Calculated properties

According to r²SCAN+U, FeCdK₂O₄ [I4̄] has a theoretical bandgap of 1.38 eV.